## C10F8 (P21/c), at 1.5 GPa
r2SCAN+D3(BJ) results
theoretical smallest direct gap: 3.226 eV

## ordered AuAl0.5Ga0.5Se2 (I222, #23)
evGW@r2SCAN results
theoretical smallest direct gap: 1.762 eV